Compound & System & Theory & Remark & Energy referenced to the polar Pca21 structure [meV per formula unit] \\
\hline
tetragonal P42/nmc ZrO2 with Fe substituting 18.8% of the cation sites and charge-compensating vacancies on 4.69% of the O sites & stress-free, one quasi-random Zr26Fe6O61 cell & DFT-PBEsol & the same calculation in r2SCAN+rVV10 missed its lab check; the tetragonal cell is distorted, and is tetragonal only on average; an electronic state is unsure & -35.5 \\
antipolar orthorhombic (Pbca) HfO2 with Y on 12.5% of the cation sites and compensating vacancies on 3.12% of the O sites & stress-free, one quasi-random Hf28Y4O62 cell & DFT (r2SCAN) & not checked against measurements & -3.1 \\